Computed values

NaCl-type thorium mononitride
functional: r²SCAN
ΔEf: -1.7 eV atom⁻¹
experimental value: formation enthalpy = -391.2 kJ/mol, or -2.027 eV/atom (298 K)

cubic V2WRe in No. 225
functional: r²SCAN
ΔEf: -0.3 eV atom⁻¹

tetragonal lanthanum vanadate in No. 141
functional: r²SCAN+rVV10
ΔEf: -3.3 eV atom⁻¹

BaTa2V2O11 in R-3m
functional: r²SCAN+U
ΔEf: -3.0 eV atom⁻¹

tetragonal Co8Ni23Ag in No. 123
functional: r²SCAN
ΔEf: 0.1 eV atom⁻¹

Au in Im-3m
functional: r²SCAN
ΔEf: 0.0 eV atom⁻¹

monoclinic HfZrNiP in No. 11
functional: r²SCAN
ΔEf: -1.1 eV atom⁻¹

triclinic Ca8Nb7O19(AsO7)(O2)3 in No. 1
functional: r²SCAN
ΔEf: -2.7 eV atom⁻¹

monoclinic Zr3AsTe3 in No. 11
functional: r²SCAN
ΔEf: -1.1 eV atom⁻¹

orthorhombic YRhSb in No. 62, NSP calculation
functional: r²SCAN
ΔEf: -1.1 eV atom⁻¹

cubic CoPd3Si8 in No. 221
functional: r²SCAN
ΔEf: -0.2 eV atom⁻¹

orthorhombic BaYCuS3 in No. 63
functional: HSE
ΔEf: -1.9 eV atom⁻¹

monoclinic In15MoSe16S8 in No. 8
functional: r²SCAN+rVV10
ΔEf: -0.6 eV atom⁻¹

orthorhombic TlCdHfF7 in No. 63
functional: r²SCAN
ΔEf: -3.2 eV atom⁻¹

KCuTe in P63/mmc
functional: r²SCAN
ΔEf: -0.7 eV atom⁻¹

tetragonal Cd4ZnSe5 in No. 82
functional: r²SCAN
ΔEf: -0.8 eV atom⁻¹

cubic AcSb in No. 225
functional: r²SCAN+rVV10
ΔEf: -1.5 eV atom⁻¹

tetragonal SrGdBi in No. 129
functional: r²SCAN+rVV10
ΔEf: -0.9 eV atom⁻¹

In4SeS5 in Pmmn
functional: r²SCAN+rVV10
ΔEf: -0.7 eV atom⁻¹

orthorhombic chromium(II) orthosilicate in No. 70
functional: r²SCANh
ΔEf: -2.5 eV atom⁻¹

cubic Pd7Cu in No. 225
functional: GGA-PBEsol
ΔEf: 0.0 eV atom⁻¹

Zn8Sc15GaO32 in R-3m, no spin
functional: HSE
ΔEf: -3.0 eV atom⁻¹

tetragonal BaMg2Ga2N4 in No. 83
functional: r²SCAN+rVV10
ΔEf: -0.9 eV atom⁻¹

cubic Cs2NaLaH6 in No. 225
functional: HSE
ΔEf: -0.3 eV atom⁻¹

monoclinic Zr4Sb2O11 in No. 15
functional: r²SCAN
ΔEf: -3.0 eV atom⁻¹

Cu2SnSeS2 in Cmc21
functional: HSE06+D3
ΔEf: -0.4 eV atom⁻¹

triclinic Sc11Ta3O24 in No. 1
functional: r²SCAN
ΔEf: -3.7 eV atom⁻¹

rhombohedral Ge4As2Te7 in No. 166
functional: r²SCAN+rVV10
ΔEf: 0.0 eV atom⁻¹

tetragonal Mn3Al5 in No. 123, NSP calculation
functional: r²SCAN
ΔEf: 0.0 eV atom⁻¹

Zr6Sb2N in C2/m
functional: GGA-PBEsol
ΔEf: -0.9 eV atom⁻¹

La5Pb2Sn2 in Cmce
functional: r²SCAN+rVV10
ΔEf: -0.9 eV atom⁻¹

trigonal Sr2Ir in No. 164
functional: optB86b-vdW
ΔEf: 0.0 eV atom⁻¹